formula; symmetry; system; theory; magnetic moment per atom [μB/atom]
RhCo2Ni2Al5; #123; (101)-oriented surface, 11.2 Å film; r2SCAN; 0.19